Simulation summary

BaNbS3 [Pm-3m] by HSE06 => calculated band gap 0.00 eV
As2SSe2 [C2/m], at p = 2 GPa by r2SCAN+D3(BJ) => longest distance from S to its first shell of neighbours 2.517 Å, change in volume -6.957 %